Simulation summary

bare monoclinic HfO2(-111), surface Hf atom (bonded to 5 O, and to F of the adsorbate; 1.0 Å below the adsorbate-free surface's top heavy atom) beside reacted NF3 (split into NO (with O from the slab, with no bond to the surface) and 3 × F (on Hf)), coverage 0.76 per nm² | r2SCAN ΔSCF on r2SCAN+rVV10 geometries (remark: its lab check passed, but had no case like this; other products may be lower; less sure for a transition metal in a compound) | Hf 4f7/2 binding energy shift relative to the substrate peak: 0.52 eV | Hf 4f7/2 CLS in the initial-state approximation, relative to the substrate peak: 0.34 eV | final-state contribution to the Hf 4f7/2 core-level shift relative to the substrate peak: 0.18 eV
Ir(111) (clean surface), Cl atom (bonded to Si, and to Ir of the surface; Cl-Si 2.43 Å, Cl-surface Ir 2.42 Å; one of 2 alike) of intact adsorbed SiHCl3, surface coverage 0.98 nm⁻² | PBEsol ΔSCF on r2SCAN+rVV10 geometries (remark: its lab check passed, but had no case like this; partly dissociated, with a bond stretched by over 18%; at best metastable, as a reacted form is lower) | Cl 2p3/2 BE (vs. EF, one-point calibration to experiment): 198.18 eV
Si₄O₅N₂ glass, one Kr atom, lowest-energy site in one cell, centered 2.63 Å from the nearest atom of the pristine glass, shortest contact Kr–O 2.85 Å | rev-vdW-DF2 on r2SCAN+rVV10 geometries (remark: not checked against measurements; a learned potential made the glass) | energy of solution from the gas phase (negative if energetically favourable): 0.27 eV
gas-phase reaction HfBr(NMe2)3 → Hf(NMe2)3 + Br | a collision-limit estimate on ωB97M(2)//PBE0-D3(BJ) (remark: not checked against measurements) | log10 of an upper bound on the high-pressure rate constant in s⁻¹ at 200 °C: -36.6 | log10 of an upper bound on the high-pressure rate constant in s⁻¹ at 300 °C: -27.3 | log10 of an upper bound on the high-pressure rate constant in s⁻¹ at 400 °C: -20.7
an isolated pair of neutral Ni and Cs atoms, lowest electronic state found, head-on collision, by centre-of-mass energy | scalar-relativistic LDA (remark: not checked against measurements) | r_min(E = 1 eV): 1.756 Å | r_min(E = 3 eV): 1.678 Å | r_min(E = 10 eV): 1.524 Å | r_min(E = 30 eV): 1.326 Å | r_min(E = 100 eV): 1.081 Å | r_min(E = 300 eV): 0.865 Å
adsorbed CH₄ on Si-terminated CoSi₂(111) | r2SCAN+rVV10//rev-vdW-DF2 (remark: the same calculation in rev-vdW-DF2 missed its lab check on binding energies) | adsorption free energy in the harmonic approximation at 200 °C and 10 Pa: 0.63 eV | adsorption free energy in the harmonic approximation at 300 °C and 10 Pa: 0.77 eV | adsorption free energy in the harmonic approximation at 400 °C and 10 Pa: 0.91 eV
isolated Mg⁰–Sn⁰ atom pair, lowest electronic state found, head-on collision, vs. center-of-mass energy | scalar-relativistic r2SCAN (remark: not checked against measurements) | r_min(E = 1 eV): 2.068 Å | r_min(E = 3 eV): 1.901 Å | r_min(E = 10 eV): 1.614 Å | r_min(E = 30 eV): 1.306 Å | r_min(E = 100 eV): 1.010 Å | r_min(E = 300 eV): 0.770 Å
wurtzite AlN in P63mc, In on Al's site | DD-RSH-CAM | nearest-neighbour In–N distance, charge state 0: 2.09 Å | off-centre displacement of the In atom at charge 0: 0.01 Å | nearest-neighbour In–N distance, charge state -2: 2.21 Å | off-centre displacement of the In atom at charge -2: 0.08 Å
CO(a) → C(a) + O(a) over the Ni/Si-terminated NiSi(111) facet | harmonic transition-state theory on optB88-vdW//rev-vdW-DF2 (remark: the same calculation in rev-vdW-DF2 missed its lab check on barriers) | log10 of the forward rate coefficient in s⁻¹ at 200 °C: 2.4 | log10 of the forward rate coefficient in s⁻¹ at 300 °C: 4.0 | log10 of the forward rate coefficient in s⁻¹ at 400 °C: 5.2 | log₁₀ of the surface reaction probability per collision from the gas phase at 300 °C: -3.8
bare Mo(110) slab, reaction Mo(NtBu)2(NMe2)2 → Mo(NtBu)2(NMe2)* + NMe2* (Mo(NtBu)2(NMe2)2 = bis(tert-butylimido)bis(dimethylamido)molybdenum) at a full inhibitor layer of butanethiol (bound by BuSH → C4H9S* + ½ H2; 5.9 per nm²), less one molecule per cell,, lateral cell area: 1.54 nm² | r2SCAN+rVV10 (remark: not checked against measurements; a structure isn't fully relaxed; a surface atom is drawn up, over an unknown barrier; from a constrained structure, not a true saddle; its electronic state is in doubt) | ΔE‡ relative to the separated reactants: 5.27 eV | activation barrier relative to the adsorbed state: 5.98 eV | shift of the transition-state energy by the inhibitor, inhibited less uninhibited surface, each at its best site: 9.93 eV
KTaO₃ in its perovskite form, (001) epilayer, +3% equibiaxial strain, Amm2, pseudocubic axes chosen so that a ≤ b | LDA (remark: not checked against measurements) | average polar displacement of Ta along a: 0.125 Å | average Ta polar off-centering along b: 0.125 Å | mean polar off-centring of tantalum along the c axis: 0.000 Å
gaseous MoEtCl3⁺, doublet, rearranged, cation of: trichloro(ethyl)molybdenum | ωB97X-D3(BJ) | Mo partial atomic charge (Hirshfeld): 0.76 e | least positive Hirshfeld partial charge among the chlorine atoms: -0.01 e | most positive Hirshfeld charge on a single Cl atom: 0.02 e | Hirshfeld spin density on Mo: 0.77 | lowest Hirshfeld spin population among the chlorine atoms: 0.05 | most positive spin population of an individual chlorine atom from Hirshfeld analysis: 0.08
interstitial H₂ in a-InGaZnO with In:Ga:Zn = 5:1:3 | DD-PBE0 (remark: a learned potential made the glass; not checked against measurements) | SD of min. single-hop barrier over void-adjacent sites (H₂ → metal-bound H + OH, charge 0): 0.17 eV | SD of the minimum one-step H₂ hopping barrier across sites bordering voids (charge state 0): 0.64 eV
silanol-terminated SiO₂(101) in the α-cristobalite structure, αOH = 4.9 OH/nm² (single silanols only), reaction Ge-O-H* + Hf(NMe2)4 → Ge-O-Hf(NMe2)3* + HNMe2 (next cycle's ligand exchange; following O-H* + GeCl4 → O-GeCl3* + HCl and then O-GeCl3* + H2O → O-GeCl2(OH)* + HCl and then O-GeCl2(OH)* + H2O → O-GeCl(OH)2* + HCl and then O-GeCl(OH)2* + H2O → O-Ge(OH)3* + HCl; the grafted Ge is bonded to one O of the surface), 1.63 nm² slab cell | rev-vdW-DF2//r2SCAN+rVV10 (remark: r2SCAN+rVV10 missed its lab check on barriers; a barrierless path may exist; a lower path may exist) | Ea from the adsorbed state: 0.26 eV | ΔETS with reactants at infinite separation as reference: -1.11 eV | ΔE‡_rev (adsorbed products): 0.08 eV
fifth intermediate in the aqueous cleavage of the Si-N bond of Si(NH2)2F-NH2 (a cluster model of silicon nitride) by water (helped by H3PO4), 3 further explicit waters, etchant at 1 mol/L, associative path; at this point: adduct | B3LYP-D4/C-PCM | distance between the central Si and the leaving N: 1.949 Å
nitrogen substituting for oxygen in amorphous InGaZnO₄ generated with a cooling rate of 3 K/ps, host O site (original neighbors: Ga 1.82 Å, Zn 1.91 Å, In 2.07 Å), Fermi level: CBM, references: 1/2 N₂, 1/2 O₂ | r²SCAN (remark: a learned potential made the glass; not checked against measurements, and a related check on crystals missed; a single hole may be bound too weakly; one site in one model) | formation energy in charge state 0: 4.27 eV